First-principles data

* Rb2Pt3PuS6 (Fmmm): r²SCAN+rVV10 ΔEf -1.14 eV per atom